Calculated properties

α-quartz SiO₂(101̄0) with a vicinal silanol density of 7.6 nm⁻², etch step (*O)3Si(OH) + HF(g) + NH3(g) → (*O)3SiF + H2O(g) + NH3(g) (HF replacing OH, with NH3 as the proton's relay), 1.31 nm² cell by rev-vdW-DF2//r2SCAN+rVV10 (remark: not checked against measurements; a proton is already shared or passed in the adsorbed state) -> energy of co-adsorption of both molecules prior to reaction (exothermic negative) -1.76 eV